Computed values

Q: What does r2SCAN+rVV10 give for Fm-3m Fe3Si(110) on F-43m SiGe(110)?
A: The shortest interatomic distance across the interface is 2.28 Å and the interfacial dipole is 0.189 eV.

Q: What does a learned potential, on a structure that it relaxed and DFT didn't give for CaMg5Sb4 in #164 (partner: Mg(0001), face: (0 0 1))?
A: The MLIP work of adhesion W_ad with Mg(0001) (MLIP-relaxed structure, no DFT relaxation) is 0.58 J/m2, the W_ad/W_coh with Mg(0001) (MLIP energies and geometry, not DFT-relaxed) is 0.446 and the interface energy with Mg(0001) from a machine-learned potential (structure relaxed with that potential, not DFT) is 0.55 J/m2.

Task: estimate the r2SCAN+rVV10 result for Fd-3m YNi2(111) on Fm-3m Cu(111).
Answer: work of interfacial separation 3.14 J/m2, shortest interatomic distance across the interface 2.49 Å and contact potential difference V_CPD -1.22 eV

Q: What does r2SCAN+rVV10 give for SrPo(100) covered by BaS3(001)?
A: The work of interfacial separation is 0.431 J/m2, the shortest interatomic distance across the interface is 2.99 Å and the interfacial dipole is 0.163 eV.